Computed values

In4Te2SeS, sheet by PBEsol => calculated smallest direct gap 0.965 eV
MgZn₂S₃ (space group #9) by LDA => ΔE vs. Imm2 order -0.411 meV per atom
In₆Sb₅Bi (space group #115) by PET-OMAD-S (machine-learned potential) => stiffness matrix element C44 28.01 GPa
HgTaO₃ (space group #221) by PBEsol => formation energy -1.89 eV atom⁻¹